First-principles data

Crystal  Method  Remark  Result
melt-quenched amorphous silicon yttrium calcium oxynitride (Y/(Si+Y+Ca) = 0.18, Ca/(Si+Y+Ca) = 0.05, N/(N+O) = 0.43)  r2SCAN+rVV10  a learned potential made the glass; this method failed its lab check; its conductivities tend to be low  AF thermal conductivity at 100 K 0.397 W/m-K; AF thermal conductivity at 150 K 0.576 W/m-K; AF thermal conductivity at 200 K 0.706 W/m-K; AF thermal conductivity at 250 K 0.802 W/m-K; AF thermal conductivity at 400 K 0.974 W/m-K; AF thermal conductivity at 500 K 1.04 W/m-K
melt-quenched amorphous In0.35Zn0.25Ge0.21Sn0.19O1.57  r2SCAN+rVV10  a learned potential made the glass  material density 6.06 g/cc
amorphous La46Hf37Zr17 oxide  r2SCAN+rVV10  a learned potential made the glass  ⟨Z*⟩ of Hf 4.89 e; ⟨Z*⟩ of La 4.21 e; ⟨Z*⟩ of O -2.59 e; ⟨Z*⟩ of Zr 4.93 e
melt-quenched amorphous silicon-nitrogen-hydrogen (49 at.% Si, 11 at.% N and 40 at.% H, 1.806 g/cm3)  r2SCAN+rVV10  a learned potential made the glass  ⟨Z*⟩ of H -0.41 e; ⟨Z*⟩ of N -2.55 e; ⟨Z*⟩ of Si 0.91 e
melt-quenched amorphous Si0.5K0.3P0.12Na0.08O1.49  r2SCAN+rVV10  a learned potential made the glass; this method failed its lab check; its conductivities tend to be low  thermal conductivity (Allen-Feldman, 300 K) 0.540 W/m-K; thermal diffusivity (300 K) 0.311 mm²/s
amorphous Si69Mg31 oxynitride with 50% N  r2SCAN+rVV10  a learned potential made the glass; this method failed its lab check; its conductivities tend to be low  AF thermal conductivity at 100 K 0.485 W/m-K; AF thermal conductivity at 150 K 0.743 W/m-K; AF thermal conductivity at 200 K 0.932 W/m-K; AF thermal conductivity at 250 K 1.07 W/m-K; AF thermal conductivity at 400 K 1.31 W/m-K; AF thermal conductivity at 500 K 1.39 W/m-K
melt-quenched amorphous Sn0.66Zn0.27Hf0.07O1.73  r2SCAN with HSE06's shift  a learned potential made the glass  refractive index n at λ = 633 nm 2.073
melt-quenched amorphous Se0.58Si0.42  r2SCAN+rVV10  a learned potential made the glass; this method failed its lab check; its conductivities tend to be low  AF thermal conductivity at 600 K 0.181 W/m-K